| formula | space group | theory | result |
|---|---|---|---|
| AsH2RbZn2 | Cmcm, no. 63 | r²SCAN | density of states effective mass for electrons 2.0 m₀; effective density of states at the conduction band edge at 300 K 6.9e+19 cm⁻³; spacing of the two lowest CBs 0.67 eV; hole effective mass 1.1 m₀; m_dh* 1.5 m₀; effective valence band density of states (300 K) 4.8e+19 cm⁻³ |
| K2GaNpCl6 | R3 | r²SCAN+rVV10 | density of states effective mass for electrons 21 m₀; effective density of states at the conduction band edge at 300 K 2.5e+21 cm⁻³; energy separation to the next conduction band of the same spin 0.09 eV; energy distance to the bottom of the conduction band of opposite spin 0.77 eV; hole effective mass 21 m₀; m_dh* 5.8 m₀ |